Simulation summary

Compound	Space group	Theory	Lattice constant a [Å]	Lattice constant c [Å]	Density [g/cm³]	Mean distance to the nearest neighbour [Å]
tetragonal CoNi2Al2	I4/mmm	GGA-PBE	2.830	14.54	6.570	2.451